DFT results

crystal & space group & system & method & result \\
\hline
orthorhombic TiAlRu & Pmma & - & r²SCAN & density of states within about 0.4 eV of the Fermi energy 0.604 states/eV per atom; Voigt–Reuss–Hill shear modulus 67.43 GPa; E$_{Hill}$ 176.2 GPa; ν (Hill average) 0.306; polycrystalline longitudinal sound velocity 6.103 km s⁻¹; speed of sound (shear waves, polycrystal) 3.224 km s⁻¹ \\
NbS2 & P-6m2 & +3% shear strain between [11-20] and [1-100] & r²SCAN+D3(BJ) & density of states within about 0.4 eV of the Fermi energy 0.682 states/eV per atom; E$_{strained}$ − E$_{unstrained}$ 3.098 meV per atom; τ 1.766 GPa \\
tetragonal RuCuZn$_2$ & P4/mmm & - & r²SCAN & density of states within about 0.4 eV of the Fermi energy 0.577 states/eV per atom; ΔE vs. Fm$\bar{3}$m order 16.86 meV per atom \\
Zr2Pt2Se7Te & P3m1 & +1.2% shear strain between [1-100] and [11-20] & rev-vdW-DF2 & density of states within about 0.4 eV of the Fermi energy 0.289 states/eV per atom; E$_{strained}$ − E$_{unstrained}$ 0.475 meV per atom; τ 0.539 GPa \\